First-principles data

| Formula | Symmetry | Theory | Remark | Formation energy referenced to the I4/mmm phases of V₂Ru and Nb₂Ru [meV atom⁻¹] |
|---|---|---|---|---|
| RuVNb | #8 | RPA@r2SCAN | doubtful: it includes the strain energy of another functional's geometry | 47.76 |